DFT results

With HSE06, we obtain for monoclinic diyttrium trisulfide in C2/m a mass density of 3.518 g/cm³, an average distance from each atom to its closest neighbor of 2.708 Å, a lattice parameter a of 6.855 Å, a b lattice parameter of 11.84 Å, a cell length c of 6.759 Å and a β (conventional cell) of 109.5 deg. When Y2S3 (δ, P21/m) is measured, the density is 3.87 g/cm³.